DFT results

GFN1-xTB (tight binding) run on In8P5As2Sb in #160 finished: average volume per atom = 27.7 Å^3/atom
LDA run on GeSi3O8 in #5, -1.6% uniaxial strain along [100] finished: electron effective mass = 0.58 mₑ
vdW-DF-cx run on TiNiGe in Pnma finished: calculated bandgap energy = 0.00 eV
MACE-MPA-0 (machine-learned potential) run on Ni5Fe5Y2 in #38, +2% biaxial strain in the (001) plane finished: average volume per atom = 14.7 Å^3/atom